First-principles data

Q: What does r2SCAN+rVV10 give for neodymium-doped ZrO₂, monoclinic P21/c polymorph, 6.25% cation-site substitution, 1.56% of O sites vacant as compensation (clamped to the polar phase's (111) plane at 0% biaxial strain, in its own lowest orientation, one quasi-random Zr30Nd2O63 cell) (remark: not checked against measurements; 4f levels left out)?
A: The theoretical band gap (counting any defect levels) is 3.8 eV.

Task: estimate the DD-r2SCAN result for a Mn-on-Ga substitution in indium gallium zinc oxide (P2/m) (with its cations ordered, net spin 2 μB at charge +2 and 3 μB at charge +1) (remark: from an extrapolated curve; such barriers missed their lab check, and real ones can be far lower).
Answer: classical barrier for electron capture at charge state +2 (configuration-coordinate diagram) 0.83 eV, Marcus-theory energy barrier to electron capture, initial charge +2 1.26 eV and Marcus hole-capture barrier, q = +1 0.11 eV

Q: What does LAK on r2SCAN geometries give for an O atom (bonded to 4 Zn; 3.51 Å from the defect) at interstitial H (charge -1; as H on metal; nearest metals Zn at 1.7 Å, Zn at 1.7 Å, In at 2.8 Å, Ga at 3.0 Å and Zn at 3.4 Å) in amorphous mixed oxide of indium, gallium and zinc in the atomic proportions 1:1:4 (remark: such values missed their lab check; a learned potential made the glass; usually not the lowest form at this charge; the sign means little, as η is near 1)?
A: The ¹⁷O quadrupole coupling constant (C_Q) is 1.11 MHz.

Task: estimate the transition-state theory on r2SCAN+rVV10 result for the reaction SiCl4(g) → SiCl3* + Cl* (dissociative adsorption) at two bonded surface atoms (bare Si and bare Si) on otherwise H-saturated Si(110) (1.25 nm² cell) (remark: this method missed its lab check on barriers).
Answer: common logarithm of the barrier-crossing frequency per free site, in s⁻¹, from the gas at 1 Torr and 400 °C 0.5, common logarithm of the barrier-crossing frequency per free site, in s⁻¹, from the gas at 1 Torr and 600 °C 0.8, common logarithm of the barrier-crossing frequency per free site, in s⁻¹, from the gas at 1 Torr and 800 °C 1.0, common logarithm of the barrier-crossing frequency per free site, in s⁻¹, from the gas at 1 Torr and 1000 °C 1.1, log10 of the rate constant in s⁻¹ from the adsorbed state at 400 °C 9.0 and log10 of the rate constant in s⁻¹ from the adsorbed state at 600 °C 9.6

Q: What does DFT-r2SCAN give for an In atom (neighbours O at 2.07, 2.13, 2.14, 2.16 and 2.18 Å; nearest metal Ga at 3.06 Å; 4.21 Å from the defect) at an O vacancy (charge +1; the missing O was bonded to 1 Ga and 3 Zn; nearest metals Zn at 1.8 Å, Zn at 2.1 Å, Zn at 2.3 Å, Ga at 2.7 Å and Zn at 2.9 Å) in amorphous mixed oxide of indium, gallium and zinc in the atomic proportions 1:3:6 (remark: not checked against measurements; a learned potential made the glass; this method's Ga and In couplings were 30 to 70% too small in two measured radicals; the isotropic part lacks core polarization; this form is never the stable one in HSE06)?
A: The isotropic hyperfine parameter a for In-115 is 36.2 MHz, the ¹¹⁵In hyperfine coupling tensor principal component (smallest in magnitude) is 35.3 MHz, the second-strongest principal hyperfine coupling to the indium-115 nucleus is 35.8 MHz and the ¹¹⁵In HFCC (largest-magnitude principal component) is 37.4 MHz.

Q: What does optB88-vdW//rev-vdW-DF2 give for surface decomposition of CH₃CHCHC* to CH₂CHCHC* + H* on the Si termination of TiSi₂(111) in the C54 phase (remark: the same calculation in rev-vdW-DF2 missed its lab check; the surface itself rearranges)?
A: The intrinsic activation energy of the surface step, from the adsorbed reactant is 1.19 eV.

Task: estimate the CCSD(T)//PBE0-D3(BJ) result for the gas-phase reaction Ir(EtCp)(C2H4)2 → Ir(C2H4)2 + EtCp (remark: not checked against measurements).
Answer: BDE_298 373.2 kJ/mol

Task: estimate the LAK on r2SCAN geometries result for a Ga atom (bonded to 4 O at 1.81 to 1.91 Å) (the lower in coupling of 2 such) in amorphous mixed oxide of indium, gallium and zinc in the atomic proportions 1:3:2 (defect-free, quenched sample 5) (remark: such values missed their lab check; a learned potential made the glass).
Answer: ⁷¹Ga C_Q -21.0 MHz

Task: estimate the r2SCAN-D4//ωB97X-D3(BJ) result for the gas-phase dissociative ionization e⁻ + RhCl2(OH) → RhCl2 + OH⁺ + 2 e⁻ (remark: not checked against measurements; a ground state's spin is unsure).
Answer: thermodynamic energy threshold E_thr at 0 K 15.43 eV

Task: estimate the r2SCAN+rVV10//rev-vdW-DF2 result for the reaction ScI3* + H* → ScI2* + HI* on Sc/Si-terminated ScSi(010) (axes c < a < b) (remark: this method puts whole depositions too far uphill).
Answer: reaction energy at infinite separation of the adsorbed species 2.93 eV

Q: What does HSE06 (partly with r2SCAN force constants) + T-matrix and Boltzmann transport give for a Cr-on-Ge substitution in zinc blende GeSi (F-43m) (ordered model, neutral, 2 unpaired electrons) (remark: the same calculation in r2SCAN missed its lab check; leaves out scattering by the defect's spin or reorientation; from a small supercell, whose images affect the defect strongly; the real, disordered material conducts heat much less well)?
A: The threshold defect concentration (10% decrease in lattice thermal conductivity κ_lat, 300 K) is 3.5e+18 cm^-3 and the threshold defect concentration (50% decrease in lattice thermal conductivity κ_lat, 300 K) is 5.6e+19 cm^-3.

Task: estimate the DFT-HSE06 result for Na at an interstitial site in Ge1 Si3 (P-4m2) (an ordered alloy) (remark: a lower state may be missing; this method missed its lab check).
Answer: highest stable defect charge state 1 e and lowest value of q among the stable charge states 0.00 e

Q: What does PBE0-D3(BJ)//ωB97X-D3(BJ) give for the gas-phase electron-impact dissociative ionization e + ZrF₄(CO) → ZrF₃(CO)⁺ + F + 2e (remark: not checked against measurements)?
A: The thermodynamic energy threshold E_thr at 0 K is 13.48 eV.

Task: estimate the scalar-relativistic PBE0 result for a free pair of neutral sodium and palladium atoms (lowest electronic state found, head-on collision, by centre-of-mass energy) (remark: not checked against measurements).
Answer: distance of closest approach at 1 eV 1.879 Å, distance of closest approach at 3 eV 1.712 Å, distance of closest approach at 10 eV 1.464 Å, distance of closest approach at 30 eV 1.226 Å, distance of closest approach at 100 eV 0.960 Å and distance of closest approach at 300 eV 0.720 Å

Q: What does a collision-limit estimate on CCSD(T)//PBE0-D3(BJ) give for the gas-phase reaction Hf(OMe)4(thf) → Hf(OMe)4 + THF (thf: tetrahydrofuran) (remark: not checked against measurements)?
A: The log10 of an upper bound on the high-pressure rate constant in s⁻¹ at 200 °C is 12.2.

Q: What does rev-vdW-DF2 give for CH₃NH(a) → CH₃(a) + NH(a), CoSi₂(110), Co/Si termination?
A: The dTS(C-N), breaking bond is 2.06 Å, the magnitude of the TS imaginary frequency with the slab atoms held fixed is 530 1/cm, the q_Bader(ads) at the TS is -0.94 e and the ΔE_ZPE‡ for the forward reaction is -0.14 eV.